DFT results

compound  case  functional  remark  result
a shorted capacitor of polar (Pca21) ZrO2 (001) between Ti-ended TiN(111) electrodes  8 cation planes thick, rock-salt TiN strained to fit the film, abrupt single-domain model, polarization counted from cubic fluorite, with 1/2 O added and 1/2 H added for each outermost cation at its top interface, at the top electrode  r²SCAN+rVV10  this method missed its lab check; a band edge is near the Fermi level in r2SCAN+rVV10, so carriers may spill into the film; electrons in the film probably pin an interface's barrier; includes any change in the interface's bonding  ΔφBn on switching P from pointing toward the electrode to pointing away from it 0.13 eV
a shorted capacitor of polar (Pca21) Hf0.5Zr0.5O2 (001) between RuAl(110) electrodes  8 cation planes thick, ordered alloy, CsCl-type RuAl strained to fit the film, abrupt single-domain model, polarization counted from cubic fluorite, with 1/2 H added for each outermost cation at its top interface, at the bottom electrode  spin-polarized r²SCAN+rVV10 on geometries relaxed without spin  the same calculation in r2SCAN+rVV10 missed its lab check; includes any change in the interface's bonding  ΔφBn on switching P from pointing toward the electrode to pointing away from it -0.06 eV
a shorted capacitor of polar (Pca21) Hf0.5Zr0.5O2 (001) between Si-ended CoSi2(001) electrodes  8 cation planes thick, ordered alloy, fluorite-type CoSi2 strained to fit the film, abrupt single-domain model, polarization counted from cubic fluorite, with 1/2 O removed and 1/2 F added for each outermost cation at its top interface, at the bottom electrode  RPBE on r²SCAN+rVV10 geometries  the same calculation in r2SCAN+rVV10 missed its lab check; the electrode is strained by up to 5.1%; includes any change in the interface's bonding  ΔφBn on switching P from pointing toward the electrode to pointing away from it 0.08 eV
wurtzite Al₀.₆₇Sc₀.₃₃N(0001) film sandwiched between two Mo(110) electrodes under short-circuit boundary conditions  8 cation planes thick, ordered alloy with zigzag chains of the rarer cation, bcc Mo strained to fit the film, abrupt single-domain model, with Al in place of the metal of the electrode's first plane at its top interface, at the top electrode  TASK on r²SCAN+rVV10 geometries  the same calculation in r2SCAN+rVV10 missed its lab check; an electrode reconstructed; includes any change in the interface's bonding  ΔφBn on switching P from pointing toward the electrode to pointing away from it -0.72 eV
shorted FeCAP made of (001)-oriented Pca21 Hf₀.₅Zr₀.₅O₂ and W(110) electrodes  8 cation planes thick, ordered alloy, bcc W strained to fit the film, abrupt single-domain model, polarization counted from cubic fluorite, with 1/2 O removed and 1/2 N added for each outermost cation at its top interface, at the bottom electrode  TASK on r²SCAN+rVV10 geometries  the same calculation in r2SCAN+rVV10 missed its lab check; includes any change in the interface's bonding  ΔφBn on switching P from pointing toward the electrode to pointing away from it -0.62 eV
(0001)-oriented wurtzite Al₀.₆₇Sc₀.₃₃N sandwiched between bottom Pt(111) and top W(110) in short circuit  8 cation planes thick, ordered alloy with zigzag chains of the rarer cation, fcc Pt and bcc W strained to fit the film, abrupt single-domain model, at the bottom electrode  PBEsol with a finer k-mesh on r²SCAN+rVV10 geometries  the same calculation in r2SCAN+rVV10 missed its lab check; an electrode reconstructed; includes any change in the interface's bonding  ΔφBn on switching P from pointing toward the electrode to pointing away from it -0.38 eV
shorted FeCAP made of (111)-oriented Pca21 Hf₀.₅Zr₀.₅O₂ and Ru(0001) electrodes  6 cation planes thick, ordered alloy, hcp Ru strained to fit the film, abrupt single-domain model, polarization counted from cubic fluorite, with Pt in place of the metal of the electrode's first plane at its top interface, at the bottom electrode  RPBE on r²SCAN+rVV10 geometries  the same calculation in r2SCAN+rVV10 missed its lab check; includes any change in the interface's bonding  ΔφBn on switching P from pointing toward the electrode to pointing away from it -0.21 eV
wurtzite-phase Al₀.₆₇Sc₀.₃₃N (0001) layer between two grounded Ti-terminated TiN (111) contacts  8 cation planes thick, ordered alloy with zigzag chains of the rarer cation, rock-salt TiN strained to fit the film, abrupt single-domain model, with Nb in place of the metal of the electrode's first plane at its top interface, at the bottom electrode  TASK on r²SCAN+rVV10 geometries  the same calculation in r2SCAN+rVV10 missed its lab check; the electrode is strained by up to 5.6%; includes any change in the interface's bonding  ΔφBn on switching P from pointing toward the electrode to pointing away from it -1.18 eV
wurtzite Al₀.₆₇Sc₀.₃₃N(0001) film sandwiched between two Pt(111) electrodes under short-circuit boundary conditions  8 cation planes thick, ordered alloy with zigzag chains of the rarer cation, fcc Pt strained to fit the film, abrupt single-domain model, with Ti in place of the metal of the electrode's first plane at its top interface, at the top electrode  LDA on r²SCAN+rVV10 geometries  the same calculation in r2SCAN+rVV10 missed its lab check; an electrode reconstructed; includes any change in the interface's bonding  ΔφBn on switching P from pointing toward the electrode to pointing away from it -0.16 eV
shorted metal-ferroelectric-metal structure of Pca2_1 Hf₀.₅Zr₀.₅O₂(001) with Ta-terminated TaN(111) as top and bottom electrodes  8 cation planes thick, ordered alloy, rock-salt TaN strained to fit the film, abrupt single-domain model, polarization counted from cubic fluorite, with 1/2 N added for each outermost cation at its top interface, at the top electrode  r²SCAN+rVV10  this method missed its lab check; an electrode reconstructed; includes any change in the interface's bonding  ΔφBn on switching P from pointing toward the electrode to pointing away from it 0.06 eV; effective screening length λ_eff 0.005 Å